Simulation summary

Within DFT-r2SCAN, Er2Ni2In (Cmmm) is found to have a width of hyperbolic range of 0.00 eV and a mean interband ε2 from 800 to 2500 nm of 35.
Within r2SCAN+rVV10, C18H36Cl4N8O6Pt (P-1) is found to have a hole mass (at 3° from the normal to the ac plane) of 5.9 m_e and a hole mass (at 3° from [101]) of 12 m_e.